Ta3Mo2Au in P4/mmm by r2SCAN -> product of resistivity and electron mean free path along the least favourable axis 10.2 ×10⁻¹⁶ Ω m²
Tl2PbMo2O8 in R-3m by r2SCAN -> cell volume per atom 17.6 Å³/atom
YPd2Al9 in I41/amd by r2SCAN -> mean net atomic charge of Y from Bader analysis 1.60 e, mean net atomic charge of Pd from Bader analysis -3.21 e, mean net atomic charge of Al from Bader analysis 0.53 e
NaTl2PuI6 in R3 by r2SCAN+U -> convex hull distance ΔE_hull 13 meV/atom, volumetric mass density 5.34 g/cm³
monoclinic WO2 by HSE06 -> calculated smallest direct band-gap energy Eg,dir 0.36 eV
Ca2Rh4InSn3 in P-4m2 by r2SCAN -> width of the hyperbolic frequency range 0.00 eV, average interband ε₂ between 800 and 2500 nm 41
ScCoPdSn in F-43m by r2SCAN -> CIELAB lightness L* 74, a* coordinate in CIELAB color space -5, b* (CIELAB color) 5, chroma C* 7
tau-Co21Al2B6 by r2SCAN -> cell volume per atom 9.7 Å³/atom
Nd4Si2O7Se3 in I41/amd by r2SCAN shifted to the HSE06 gap (remark: 4f levels left out) -> direct absorption onset at α = 1 μm⁻¹ 3.39 eV, calculated offset of the absorption onset above the band gap 0.13 eV, direct absorption onset at α = 10 μm⁻¹ 3.74 eV, α_direct at λ = 589 nm 0.00 per μm, ideal solar cell efficiency for a 0.5 μm thick absorber with direct absorption only 1.7 %
C8H5N5 in P-1 by r2SCAN+rVV10 -> bulk/shear modulus ratio 2.14, longitudinal sound velocity 3.86 km/s, transverse elastic wave velocity vt 2.07 km/s, vm 2.31 km/s, Debye temperature TD 309 K, theoretical minimum κL 0.90 W m-1 K-1
Zr3Ni6Si2 in Im-3m by r2SCAN -> number of electrons in occupied 4d states per Zr atom 3.1, EF-referenced center of mass of the occupied Zr 4d partial DOS -2.41 eV, number of electrons in occupied 3d states per Ni atom 8.8, EF-referenced center of mass of the occupied Ni 3d partial DOS -2.40 eV, number of electrons in occupied 3p states per Si atom 3.2, EF-referenced center of mass of the occupied Si 3p partial DOS -4.08 eV
Nb2NiIr in P4/mmm by r2SCAN -> small-sphere absorption in water over the 400–700 nm range 10 μm²/μm³, small-sphere absorption in water over the 700–1350 nm range 4.0 μm²/μm³
YbPa3O8 in Pm-3m by r2SCAN -> heat of formation -3.92 eV/atom
Ca2CuGa7 in P-4m2 by r2SCAN -> partial DOS of Ca 3d states at EF per eV and Ca atom 0.22, partial DOS of Cu 3d states at EF per eV and Cu atom 0.090, partial DOS of Ga 4s states at EF per eV and Ga atom 0.032, partial DOS of Ga 4p states at EF per eV and Ga atom 0.18
LaCu3Ti4O12 in Im-3 by r2SCAN+U -> magnetisation μ0M 0.11 T, electron spin polarisation at εF -100 %
Ag2SnF8 in C2/m by GW (G₀W₀@r2SCAN) -> calculated band gap 2.80 eV